Simulation summary

HSE06 hybrid DFT gives AgCu2Al4 in I4/mmm a calculated VBM–CBM gap of 0.00 eV.
HSE06 hybrid DFT gives SrPbAlNbO6 in F-43m a calculated VBM–CBM gap of 4.30 eV.
evGW@r2SCAN predicts that zinc blende CdS in F-43m (+1.5% shear, axes [110] and [001]) has a calculated VBM–CBM gap of 2.46 eV. When unstrained CdS (sphalerite, F-43m) is measured, the band gap is 2.42 eV (298 K).
DFT (PBEsol) predicts that AgCuMgSnTe4 in I-4 (ε = +2% along [001], all other strain components zero) has a calculated VBM–CBM gap of 0.00 eV.
PBEsol+DMFT predicts that LaCoPt2Al2 in Cccm has a calculated VBM–CBM gap of 0.00 eV.
HLE17 gives Ba3Be2As4 in C2/m (remark: doubtful: so small a gap may close between the k-points) a calculated VBM–CBM gap of 0.03 eV.
r2SCAN+D4 gives In3AlAs4 in R3m (ε_[11-20] = +0.8%, uniaxial) a calculated VBM–CBM gap of 0.53 eV.
OFR2 predicts that RuCoGaGe in F-43m has a calculated VBM–CBM gap of 0.00 eV.
HSE06 hybrid DFT predicts that Al5P2AsBi2 in I-4m2 (lattice fixed to that of Al5P2AsSb2) has a calculated VBM–CBM gap of 0.88 eV.
optB88-vdW gives ZrNbRe2 in P4/mmm (+1.12% shear, axes [100] and [001]) a calculated VBM–CBM gap of 0.00 eV.
DFT-LDA gives SrGaH5 in F-43m (lattice fixed to that of BaGaH5) a calculated VBM–CBM gap of 2.43 eV.
rVV10 predicts that ScLa2Al2 in Cmmm has a calculated VBM–CBM gap of 0.00 eV.
HSE06 hybrid DFT gives SrRh2B2N in I4/mmm a calculated VBM–CBM gap of 0.00 eV.
LC-ωPBE+SOC predicts that MgPb4Te4Se in C2/m has a calculated VBM–CBM gap of 3.87 eV.
HSE06 hybrid DFT gives SnBi3 in Pmm2 a calculated VBM–CBM gap of 0.00 eV.
r2SCAN+SOC predicts that YAgIn5 in P4/mmm has a calculated VBM–CBM gap of 0.00 eV.